alpha-quartz GeO2 (P3121), interstitial Ar (Ar(i)) diffusion, path: the lowest for long-range travel along one line, charge 0 by r2SCAN (remark: not checked against measurements) → activation energy for migration under hydrostatic strain, volume change -1.5% 0.216 eV, activation energy for migration under hydrostatic strain, volume change +1.5% 0.198 eV, activation energy for migration under -2% biaxial strain in the (001) plane 0.237 eV, activation energy for migration under +2% biaxial strain in the (001) plane 0.178 eV, migration energy at -1% strain under uniaxial stress along [100], most favorable orientation 0.248 eV, migration energy at +1% strain under uniaxial stress along [100], most favorable orientation 0.164 eV
cubic Y2O3, diffusion of the Mg(Y)-V(Y) complex, path: the lowest for long-range travel, charge -4 by r2SCAN (remark: the pair may not be bound; a rival form or path lies close; not checked against measurements) → activation energy for migration under hydrostatic strain, volume change -1.5% 2.318 eV, activation energy for migration under hydrostatic strain, volume change +1.5% 2.437 eV, Em at -2% biaxial (001) in-plane strain, most favourable orientation 1.975 eV, Em at +2% biaxial (001) in-plane strain, most favourable orientation 2.222 eV, migration energy at -1% strain under uniaxial stress along [110], most favorable orientation 2.331 eV, migration energy at +1% strain under uniaxial stress along [110], most favorable orientation 2.380 eV